DFT results

Crystal, Space group, Theory, Remark, Result
Pd2Pt3Te, "C2/m, No. 12", DFT-PBEsol, -, mean atomic volume 16.0 A^3/atom
Co2PdCuO, "P4/mmm, No. 123", SevenNet-0 (machine-learned potential), doubtful: the cell and its end members may not have kept one structure, formation energy referenced to the Pm-3m phases of Pd3CuO and Co3CuO -162.3 meV per atom